F1 Mn1 O1 (C2/m), at a temperature of 600 K; r²SCAN+U; lattice thermal conductivity κ_L of an individual 100 nm crystallite along the a axis 2.2 W/m·K; lattice thermal conductivity along the b axis within a single 100 nm grain 7.2 W/m·K; c-axis κ_ph within one 100 nm crystallite 8.6 W/m·K